First-principles data

When Mn substituting for Ti at the unstable stacking fault for 1/3[-12-10] slip on (10-10) in Ti (space group P6<sub>3</sub>/mmc) is calculated with RPBE on r2SCAN geometries (remark: not checked against measurements), the E<sub>seg</sub> at the site nearest the fault plane, negative for binding is 0.064 eV and the segregation energy at the lowest-energy site near the fault (negative = bound) is -0.114 eV.